Calculations on an In atom (bonded to 6 O at 2.08 to 2.45 Å) in low-density non-crystalline InGaZnO4 (mass density 5.53 g/cm³) (pristine structure from quench run 2) with LAK on r²SCAN geometries (remark: such values missed their lab check, which had only other elements; a learned potential made the glass) yield an indium-115 quadrupolar coupling C_Q of 246 MHz.